Computed values

r²SCAN+rVV10 gives hexagonal Re (10-11)/α-CdP2 (100) a shortest nearest-neighbor distance across the interface of 2.31 Å and an interfacial dipole shift of 1.02 eV. r²SCAN+rVV10 gives P63mc ZnO(10-10) on P63mc AlN(10-10) an ideal work of separation of 4.36 J/m², a shortest nearest-neighbor distance across the interface of 1.82 Å and an interfacial dipole shift of -0.0911 eV. r²SCAN+rVV10 with HSE06 band edges gives pyrochlore Gd2Ti2O7 (100) on top of rhombohedral KPrO2 (10-14) (remark: 4f levels left out) a valence-band edge of Gd2Ti2O7 above that of KPrO2 of -0.470 eV and a conduction-band edge of Gd2Ti2O7 above that of KPrO2 of -1.00 eV. r²SCAN+rVV10 with HSE06 band edges predicts that rhombohedral NaBiO3 (0001) on top of trigonal MgI2 (0001) has a valence-band edge of NaBiO3 above that of MgI2 of -0.290 eV and a conduction-band edge of NaBiO3 above that of MgI2 of -1.79 eV. r²SCAN+rVV10 with HSE06 band edges gives monoclinic Y2MoO6 (100) on top of hexagonal ZnO (11-20) a valence-band edge of Y2MoO6 above that of ZnO of -0.0903 eV and a conduction-band edge of Y2MoO6 above that of ZnO of 0.719 eV. a dielectric-dependent hybrid+SOC gives β-In0.5Ga1.5O3/β-In0.25Ga1.75O3 on β-Al0.5In0.5GaO3(001) (remark: this method failed a lab check: barrier for holes) a valence-band edge of β-In0.5Ga1.5O3 above that of β-In0.25Ga1.75O3 of 0.0364 eV. r²SCAN+rVV10 with HSE06 band edges predicts that cubic GaP (100) on top of stannite Ag2ZnSnS4 (001) has a valence-band edge of GaP above that of Ag2ZnSnS4 of 1.15 eV and a conduction-band edge of GaP above that of Ag2ZnSnS4 of 2.04 eV. r²SCAN+rVV10 predicts that cubic TiN (100)/antiperovskite Na3OCl (100), fit 2 (remark: this method failed a lab check: work of separation) has an ideal work of separation of 0.672 J/m². HSE06 with r²SCAN's spin-orbit shift gives 1L-TiNBr/1L-HfSe3 (remark: unreliable, as it has next to no gap) a calculated band gap of HfSe3 of 1.05 eV and a calculated band gap of TiNBr of 1.60 eV. r²SCAN+rVV10 predicts that I4/mmm WSi2(101) on P63/mmc MoS2(0001) has a shortest nearest-neighbor distance across the interface of 2.78 Å and an interfacial dipole shift of -0.0123 eV. r²SCAN+rVV10 predicts that rock-salt MgO (100)/hexagonal WSe2 (0001) has an ideal work of separation of 0.425 J/m², a shortest nearest-neighbor distance across the interface of 3.11 Å and an interfacial dipole shift of -0.153 eV. r²SCAN+rVV10 gives cubic YZn (110)/cubic CaO (100) a shortest nearest-neighbor distance across the interface of 2.40 Å and an interfacial dipole shift of 2.93 eV. a dielectric-dependent hybrid+SOC predicts that the SrxPb1−xSnO3 (x = 0.5)/SrSnO3 heterojunction grown on Sr0.5Pb0.5SnO3(001) (remark: this method failed a lab check: barrier for electrons) has a conduction-band edge of SrSnO3 above that of Sr0.5Pb0.5SnO3 of -0.128 eV. r²SCAN+rVV10 predicts that monoclinic InGa3N4 (010) [wurtzite (11-20)]/cubic CsF (110) has an ideal work of separation of 0.882 J/m², a shortest nearest-neighbor distance across the interface of 1.91 Å and an interfacial dipole shift of 3.37 eV. r²SCAN+rVV10 predicts that antifluorite Li2O (111)/palmierite-type Ba3V2O8 (0001) has an ideal work of separation of 0.863 J/m², a shortest nearest-neighbor distance across the interface of 1.89 Å and an interfacial dipole shift of 1.50 eV. DFT-r2SCAN predicts that the HfSi2/InAlP2 (001) metal-semiconductor junction has an interfacial energy of -0.369 J/m². r²SCAN+rVV10 gives the Sc2O3 (110) (bixbyite structure)–W (110) interface a metal–substrate distance of 1.78 Å. HSE06+SOC gives the AlP/AlxGa1−xP (x = 0.5) heterojunction grown on GaP(001) a conduction-band edge of Al0.5Ga0.5P above that of AlP of 0.312 eV, a valence-band edge of AlP above that of Al0.5Ga0.5P of -0.304 eV, a calculated band gap of AlP of 2.20 eV and a calculated band gap of Al0.5Ga0.5P of 2.21 eV. r²SCAN+rVV10 with HSE06 band edges predicts that Pnma GaO2H(100) on P3221 SiO2(01-11) has a valence-band edge of GaO2H above that of SiO2 of 0.336 eV and a conduction-band edge of GaO2H above that of SiO2 of -2.00 eV. HSE06 with r²SCAN's spin-orbit shift predicts that 1L-MoSe2/1L-WSeS has a calculated band gap of WSeS of 1.90 eV and a calculated band gap of MoSe2 of 1.79 eV. r²SCAN+rVV10 predicts that orthorhombic Co2Si (001)/tetragonal AgTaF6 (110) (remark: this method failed a lab check: work of separation) has an ideal work of separation of 1.00 J/m². r²SCAN+rVV10 gives the CaF2 (111) (fluorite structure)–Ir (111) interface a metal–substrate distance of 2.32 Å. r²SCAN+rVV10 with HSE06 band edges predicts that a film of tetragonal HfSiS (001) on orthorhombic ScAlN2 (010) [wurtzite (10-10)] (remark: this method failed a lab check: a barrier's change between two metals on one substrate) has an n-type Schottky barrier height of 3.36 eV and a p-type Schottky barrier height of 0.850 eV. r²SCAN+rVV10 with HSE06 band edges gives tetragonal Ga2AsP (001) [zincblende (100)] on top of tetragonal SrMoO4 (001) a valence-band edge of Ga2AsP above that of SrMoO4 of 4.34 eV and a conduction-band edge of Ga2AsP above that of SrMoO4 of 0.915 eV.